Task: estimate the RPBE ΔSCF on r2SCAN+rVV10 geometries result for a surface Ru atom (bonded to 9 Ru, and to C and Si of the adsorbate; 0.1 Å above the adsorbate-free surface's top heavy atom) beside the adsorbed product of the step SiMe3* → SiMe2* + Me* (earlier: SiMe3(NMe2) dissociates at its bond to NMe2) on bare Ru(0001) (coverage 0.99 per nm²) (remark: its lab check passed, but had no case like this; the product may have lower forms).
Answer: core-level Ru 3d5/2 binding energy (from the Fermi level, calibrated to one measured line) 279.75 eV and core-level Ru 3d5/2 binding-energy shift (relative to the substrate's own line) -0.25 eV